Calculated properties

We ran r²SCAN+rVV10 shifted to the HSE06 gap on RbSH [P21/m] and found that its principal refractive index at 589 nm (24° from a) is 1.72, its refractive index n for 589 nm light polarised at 12° to the c axis is 1.72 and its refractive index along the b axis at 589 nm is 1.73.
We ran r²SCAN+rVV10 shifted to the HSE06 gap on InAgSiSe4 [I-4] and found that its refractive index for 589 nm light polarised normal to the c axis is 2.81 and its n (E ∥ c, λ = 589 nm) is 2.74.
When silver lead pyrophosphate [P-1] is calculated with r²SCAN shifted to the HSE06 gap, the refractive index n for 589 nm light polarised at 43° to the c axis is 1.86, the index of refraction at 589 nm along a principal axis tilted 46° from b is 1.87 and the principal refractive index at 589 nm (33° from a) is 1.88.
We ran r²SCAN shifted to the HSE06 gap on AuPdTeO6 [C2/c] and found that its refractive index n for 589 nm light polarised at 40° to the c axis is 0.53, its principal refractive index at 589 nm (45° from a) is 2.44 and its refractive index along the b axis at 589 nm is 2.82.
We ran r²SCAN shifted to the HSE06 gap with spin–orbit coupling on Bi4Al2Ba3 [C2/c] and found that its principal refractive index at 589 nm (42° from a) is 3.51, its refractive index n for 589 nm light polarised at 43° to the c axis is 3.76 and its refractive index along the b axis at 589 nm is 3.87.
We ran r²SCAN+rVV10 shifted to the HSE06 gap on CuAg2Br2Cl [Cmc2_1] and found that its real part of the refractive index for E ∥ a at 589 nm is 2.50, its refractive index along the b axis at 589 nm is 2.39 and its n (E ∥ c, λ = 589 nm) is 2.21.
We ran r²SCAN shifted to the HSE06 gap with spin–orbit coupling on AlPo [P6_3/mmc] and found that its refractive index for 589 nm light polarised normal to the c axis is 3.91 and its n (E ∥ c, λ = 589 nm) is 3.36.
When KTlB2H8 [R-3m] is calculated with r²SCAN shifted to the HSE06 gap with spin–orbit coupling, the refractive index for 589 nm light polarised normal to the c axis is 1.76 and the n (E ∥ c, λ = 589 nm) is 1.75.